DFT results

BaIn2 (P63/mmc) / PBEsol / shear modulus (Hill average) 26.59 GPa / Young's modulus (Hill average) 63.87 GPa / elastic constant C11 74.34 GPa / elastic constant C12 30.28 GPa / elastic constant C13 18.67 GPa / elastic constant C33 47.92 GPa
Ni-Sn compound Ni5Sn (Cmmm) / PET-OMat-S (machine-learned potential) / shear modulus (Hill average) 64.74 GPa / Young's modulus (Hill average) 173.0 GPa / Poisson's ratio (Hill average) 0.336 / longitudinal speed of sound in a polycrystal 5.287 km/s / transverse speed of sound in a polycrystal 2.628 km/s / elastic Debye temperature 381.7 K
Pb4Zn2S3Se3 (C2/m) / MACE-MPA-0 (machine-learned potential) / shear modulus (Hill average) 14.39 GPa / Young's modulus (Hill average) 37.00 GPa / Poisson's ratio (Hill average) 0.285 / longitudinal speed of sound in a polycrystal 2.711 km/s / transverse speed of sound in a polycrystal 1.486 km/s / elastic Debye temperature 163.5 K
AsCd2I (I-42d) / PET-OMAD-S (machine-learned potential) / shear modulus (Hill average) 10.55 GPa / Young's modulus (Hill average) 28.54 GPa / elastic constant C11 38.59 GPa / elastic constant C12 26.59 GPa / elastic constant C13 28.99 GPa / elastic constant C33 47.92 GPa
Hf2SSe5Sn (Cm) / PET-OMat-S+D3(BJ) (machine-learned potential) / shear modulus (Hill average) 20.47 GPa / Young's modulus (Hill average) 51.22 GPa / Poisson's ratio (Hill average) 0.251
Cd3HgSTe3 (P3m1) / Stillinger-Weber (force field) / shear modulus (Hill average) 21.27 GPa / Young's modulus (Hill average) 55.36 GPa / elastic constant C11 76.12 GPa / elastic constant C12 33.05 GPa / elastic constant C13 29.77 GPa / elastic constant C33 81.33 GPa
Cd3Hg4Se2Te5 (R3m) / PET-OMat-S (machine-learned potential) / shear modulus (Hill average) 14.19 GPa / Young's modulus (Hill average) 37.58 GPa / elastic constant C11 59.15 GPa / elastic constant C12 25.54 GPa / elastic constant C13 22.54 GPa / elastic constant C33 61.45 GPa
Ti-W-Pt-Al compound TiWPtAl3 (Amm2) / PET-MAD-S 1.6 (machine-learned potential) / shear modulus (Hill average) 79.46 GPa / Young's modulus (Hill average) 204.3 GPa / Poisson's ratio (Hill average) 0.285 / longitudinal speed of sound in a polycrystal 5.333 km/s / transverse speed of sound in a polycrystal 2.922 km/s / elastic Debye temperature 392.4 K
scandium gallium aluminum nitride (ScGaAlN3) (P3m1) / PET-MAD-S 1.6 (machine-learned potential) / shear modulus (Hill average) 149.6 GPa / Young's modulus (Hill average) 370.7 GPa / elastic constant C11 485.7 GPa / elastic constant C12 140.7 GPa / elastic constant C13 85.26 GPa / elastic constant C33 534.6 GPa
CdLi2SSeSiTe2 (Cm) / SevenNet-0+D3(BJ) (machine-learned potential) / shear modulus (Hill average) 6.06 GPa / Young's modulus (Hill average) 17.00 GPa / highest zone-centre vibration of the computed cell 459.3 cm⁻¹ / energy of mixing from Li2CdSiSe2Te2 and Li2CdSiS2Te2 in the Fmm2 structure -2.174 meV/atom / Poisson's ratio (Hill average) 0.403 / longitudinal speed of sound in a polycrystal 2.930 km/s
AsGa5P2Sb2 (R3m) / PBEsol / shear modulus (Hill average) 36.61 GPa / Young's modulus (Hill average) 92.27 GPa / elastic constant C11 115.7 GPa / elastic constant C12 42.45 GPa / elastic constant C13 31.77 GPa / elastic constant C33 134.1 GPa
CHf4O (P2/m) / MACE-MPA-0 (machine-learned potential) / shear modulus (Hill average) 79.30 GPa / Young's modulus (Hill average) 205.5 GPa / Poisson's ratio (Hill average) 0.296 / longitudinal speed of sound in a polycrystal 4.586 km/s / transverse speed of sound in a polycrystal 2.471 km/s / elastic Debye temperature 327.2 K
Ge3Se2SiTe2Zr4 (Fmm2) / MACE-MPA-0 (machine-learned potential) (remark: doubtful: it relaxed to a cell whose proportions differ from the given one's by over 8%) / shear modulus (Hill average) 74.18 GPa / Young's modulus (Hill average) 178.8 GPa / highest zone-centre vibration of the computed cell 253.6 cm⁻¹ / energy of mixing from Zr2Si2TeSe and Zr2Ge2TeSe in the P4mm structure 3.444 meV/atom / Poisson's ratio (Hill average) 0.205 / longitudinal speed of sound in a polycrystal 5.351 km/s
O6PbRaS (P312) / PBEsol / shear modulus (Hill average) 33.58 GPa / Young's modulus (Hill average) 89.83 GPa / elastic constant C11 176.7 GPa / elastic constant C12 105.3 GPa / elastic constant C13 49.51 GPa
Ga3Al2As4Sb (R3m) / GFN1-xTB (tight binding) / shear modulus (Hill average) 24.11 GPa / Young's modulus (Hill average) 63.69 GPa / elastic constant C11 94.53 GPa / elastic constant C12 46.69 GPa / elastic constant C13 35.42 GPa / elastic constant C33 108.3 GPa
magnesium metastannate (Pm-3m) / PBEsol / shear modulus (Hill average) 73.58 GPa / Young's modulus (Hill average) 192.4 GPa / elastic constant C11 321.2 GPa / elastic constant C12 89.21 GPa / elastic constant C44 53.80 GPa